DFT results

At the DFT (r2SCAN) level, ordered W0.5Mo0.5S2 (Amm2) (remark: doubtful: it includes the strain energy of another functional's geometry) shows an energy of formation of -0.94 eV/atom.